Calculated properties

SevenNet-0+D3(BJ) (machine-learned potential) run on LiBiO3 (R-3c), (11-20) surface, slab thickness = 8.1 Å finished: E_surf = 1.25 J m-2
RPBE run on NiFe (P4mm), (110) surface, slab thickness = 7.1 Å (remark: doubtful: it includes the strain energy of another functional's geometry) finished: E_surf = 2.42 J m-2
DFT-PBEsol run on HfZrC2 (Pmmn), (010) surface, 7.0 Å film finished: E_surf = 1.93 J m-2
DFT-PBE run on CoNi2Si6 (Immm), (001) surface, 22.9 Å film finished: E_surf = 1.29 J m-2